Computed values

BEEF-vdW on rescaled rev-vdW-DF2 geometries gives inward diffusion of N at the ferromagnetic Co(0001) surface (2.1 N atoms/nm², from the lowest-energy site within 2.15 Å below the surface to the lowest-energy site at a depth of 2.15–4.3 Å) an overall energy barrier without zero-point correction of 1.40 eV.
DFT (PBEsol) predicts that Cu(100) with Au in a quarter of its top layer (remark: the added element's arrangement is assumed) has an E_vac − E_F of 4.83 eV.
LAK ΔSCF on r2SCAN geometries predicts that an O atom (neighbours Ga at 1.87 Å (which has 4 O), Ga at 1.88 Å (4 O), Ga at 1.92 Å (4 O); 3.11 Å from the defect) at an O vacancy holding one H (charge +1; as H on metal; the missing O was bonded to 3 Ga; nearest metals Ga at 1.9 Å, Ga at 2.2 Å, Ga at 2.3 Å, Ga at 3.3 Å and Ga at 3.7 Å) in Ga2O3 in the amorphous phase (remark: not checked against measurements; a learned potential made the glass; without the cell's charged background, about 0.2 eV higher per unit of positive charge) has a ΔBE(O 1s) relative to the O mean in the defect-free film of 0.78 eV.
DFT (r2SCAN) gives elemental silicon (Si) (space group Fd-3m) ([100] tensile test at a constant confining pressure of 4 GPa, other stresses relaxed, stress and strain measured from the hydrostatically compressed state) an ε_trans along [010] at ε_axial = +15% of -3.3 %, an ε_trans along [010] at ε_axial = +17.5% of -3.7 %, an ε_trans along [010] at ε_axial = +20% of -4.1 %, an ε_trans along [010] at ε_axial = +22.5% of -4.5 %, an ε_trans along [010] at ε_axial = +25% of -5.3 % and an ε_trans along [010] at ε_axial = +27.5% of -6.6 %.
RPBE//r2SCAN+rVV10 gives the reaction MgCl2(NH3)* + 2 H* (on O) → Mg vacancy holding 2 H + MgCl2(NH3)(g) at a top Mg atom (originally bonded to 5 O) on bare MgO(100) surface (simulation cell with a 1.41 nm² cross-section parallel to the surface) (remark: not checked against measurements; a state may be metastable) a desorption energy (E_des) of the etch product of 1.43 eV.
ωB97M-V/C-PCM//B3LYP-D4 with no outer waters gives the aqueous-phase ligand exchange [Cu(H2O)6]²⁺ + C2H2N3⁻ → [Cu(C2H2N3)(H2O)5]⁺ + H2O (ligand, in any protonation state: 1,2,4-triazole) (remark: the same calculation in ωB97M-V/SMD missed its lab check) a log₁₀ K_bind (25 °C) of 15.9.
CCSD(T)//ωB97X-D3(BJ) gives the gas-phase ion-pair formation e⁻ + MoO2I2 → MoO2I⁺ + I⁻ + e⁻ (remark: not checked against measurements; some of this molecule's thresholds have a large triples correction) a thermochemical threshold E_th(0 K) of 8.84 eV.
DFT (r2SCAN) gives an In atom (bonded to 5 O; 2.84 Å from the defect) at an O vacancy (charge +2; the missing O was bonded to 3 In and 1 Ga; nearest metals In at 2.0 Å, Ga at 2.2 Å, In at 2.4 Å, In at 2.8 Å and Zn at 3.5 Å) in low-density a-InGaZnO4 (ρ = 4.75 g/cm³) (remark: such values missed their lab check, which had only other elements; a learned potential made the glass) a QCC C_Q for In-115 of -118 MHz and an electric field gradient asymmetry parameter of 0.66.
r2SCAN on r2SCAN+rVV10 geometries predicts that the reaction P=O + HF → P(F)-OH of one molecule with one P=O bond in borophosphosilicate glass with three B and two P to 14 Si (modelled as Si28B6P4O75) (mean over 3 typical bonds) (remark: barely checked against measurements; the glass is a bond-switching model; probably about 0.2 eV too low, to judge by coupled cluster on molecules) has an energy of the transition state with respect to the separated reactants (free molecule and glass) of 0.44 eV and a barrier height from the molecule's lowest-energy configuration adjacent to the bond of 0.92 eV.
r2SCAN+rVV10 on rescaled rev-vdW-DF2 geometries predicts that Al/Ni-terminated NiAl(110) with one Al atom 2.1 Å below the surface replaced by S (remark: the same calculation in rev-vdW-DF2 missed its lab check on pure metals) has a substitution energy ΔE_sub (S reservoir: H2S gas minus H2, Al reservoir: solid Al) of 2.42 eV and an E_segr from a like site at 4.2 Å depth to this site (negative if exothermic) of -0.39 eV.
r2SCAN + SOC + Boltzmann transport with a constant relaxation time gives HfNiSi (space group Pnma) (r2SCAN structure, axes b < a < c) (remark: the same calculation in r2SCAN missed its lab check on Hall coefficients for a constant mean free path; a component's sign depends on the scattering that is assumed) a weak-field ordinary Hall coefficient at 295 K with the magnetic field along the a axis of -145 ×10⁻¹⁰ m³/C, an ordinary Hall coefficient R_0 at 295 K in a weak field parallel to b (negative for electron-like carriers) of 36.6 ×10⁻¹⁰ m³/C, a low-field ordinary Hall coeff. (295 K, B ∥ c, n-type negative) of 100 ×10⁻¹⁰ m³/C and a low-field ordinary Hall constant at 295 K, averaged over field directions (positive if hole-like) of -2.53 ×10⁻¹⁰ m³/C.
ωB97M-V//ωB97X-D3(BJ) predicts that the reaction SnBrI2(g) + e⁻ → SnBrI⁺(g) + I(g) + 2e⁻ (remark: not checked against measurements) has a thermochemical threshold E_th(0 K) of 9.92 eV.